First-principles data

| compound | symmetry | theory | lattice constant a [Å] | lattice constant c [Å] | density [g/cm³] | mean distance to the nearest neighbour [Å] | shortest distance from Co to its first shell of neighbours [Å] | longest distance from Co to its first shell of neighbours [Å] |
|---|---|---|---|---|---|---|---|---|
| Co₄Pd₃Ni₃ | P3m1 | PBEsol | 2.582 | 20.57 | 10.22 | 2.468 | 2.403 | 2.611 |